First-principles data

Formula, Symmetry, System, Method, Offset of occupied surface levels above the VB edge [eV], Depth of empty surface states below the conduction band minimum [eV], Mean tensile surface stress (τ11 + τ22)/2 [N/m]
Ca4Ru2O9, P21/c, "(100) surface, a half layer of Ca termination above O and Ca", DFT (r2SCAN), 0.16, 0.15, 0.6